| Formula | Case | Theory | Remark | Result |
|---|---|---|---|---|
| mercury-doped InAs (F-43m) with a dopant concentration of 5.6×10²⁰ atoms/cm³ (3.12% of the indium replaced) | periodically arranged neutral impurities, cell dimensions from r2SCAN+rVV10 for the undoped crystal, no spin-orbit interaction | HSE06 on r²SCAN geometries | not checked against measurements | shift of the valence band edge on doping (aligned at the host's cores) 0.116 eV; spectral weight kept by the valence band edge 95 %; share of the valence band edge on Hg 3.0 %; shift of the conduction band edge on doping (aligned at the host's cores) 0.036 eV; spectral weight kept by the conduction band edge 100 %; share of the conduction band edge on Hg 1.4 % |
| antimony-doped InAs (F-43m) with a dopant concentration of 5.6×10²⁰ atoms/cm³ (3.12% of the arsenic replaced) | periodically arranged neutral impurities, cell dimensions from r2SCAN+rVV10 for the undoped crystal, no spin-orbit interaction | LAK on r²SCAN geometries | not checked against measurements | shift of the valence band edge on doping (aligned at the host's cores) 0.038 eV; spectral weight kept by the valence band edge 98 %; share of the valence band edge on Sb 6.1 %; shift of the conduction band edge on doping (aligned at the host's cores) 0.041 eV; spectral weight kept by the conduction band edge 98 %; share of the conduction band edge on Sb 1.2 % |
| Sb-substituted anatase TiO2 (I41/amd) ([Sb] = 4.6×10²⁰ cm⁻³, 1.56% of Ti sites) | periodically doped with neutral impurities, r2SCAN cell parameters from before doping, excluding SOC | r2SCAN | not checked against measurements | shift of the valence band edge on doping (aligned at the host's cores) -0.028 eV; spectral weight kept by the valence band edge 99 %; share of the valence band edge on Sb 0.1 %; shift of the conduction band edge on doping (aligned at the host's cores) 0.028 eV; spectral weight kept by the conduction band edge 98 %; share of the conduction band edge on Sb 0.0 % |
| Si (Fd-3m) with Be on 0.781% of the Si sites (3.9×10²⁰ cm⁻³) | periodic array of neutral dopants, at the undoped r2SCAN lattice, no spin-orbit coupling | LAK on r²SCAN geometries | not checked against measurements | shift of the valence band edge on doping (aligned at the host's cores) 0.156 eV; spectral weight kept by the valence band edge 84 %; share of the valence band edge on Be 5.2 %; shift of the conduction band edge on doping (aligned at the host's cores) 0.050 eV; spectral weight kept by the conduction band edge 99 %; share of the conduction band edge on Be 0.2 % |